DFT results

When Mg₅RhPb (P4/mmm, No. 123) is calculated with r2SCAN meta-GGA, the shear modulus is 32 GPa and the Young's modulus is 79 GPa.

When Ni₈AlSi₂ (Immm, No. 71) is calculated with r2SCAN meta-GGA, the magnetic moment is 0.0 μB per atom.